## BaBi2Ta2O9 (space group I4/mmm)
r2SCAN meta-GGA results
mean electron mass: 0.50 m_e

## monoclinic BaNaNbSe4 (space group No. 11)
r2SCAN+rVV10 results
mean electron mass: 0.99 m_e

## Cs4Pa3NpS12 (space group Im-3m)
r2SCAN+rVV10 results
mean electron mass: 6.50 m_e

## BaSrMnTe3 (space group Cmcm)
r2SCAN+rVV10 results
mean electron mass: 0.54 m_e

## tetragonal CrCu2Rb2S4 (space group No. 132)
r2SCAN meta-GGA results
mean electron mass: 0.87 m_e

## monoclinic BaCl8Ga2Zr (space group No. 10)
r2SCAN+rVV10 results
mean electron mass: 3.90 m_e

## MgWO4 (space group C2/c)
r2SCAN meta-GGA results
mean electron mass: 4.70 m_e

## cubic Co2Se4Zn (space group No. 227)
r2SCAN meta-GGA results
mean electron mass: 0.81 m_e

## tetragonal Br5Cl2Ge2Rb3 (space group No. 139)
r2SCAN+rVV10 results
mean electron mass: 0.23 m_e

## trigonal H6LiRb2Rh (space group No. 164)
r2SCAN meta-GGA results
mean electron mass: 1.20 m_e

## orthorhombic LiO5V2 (space group No. 31)
r2SCAN+U results
mean electron mass: 19.00 m_e

## Ag2Mn2Fe(PO4)3 (space group C2)
r2SCAN+U results
mean electron mass: 26.00 m_e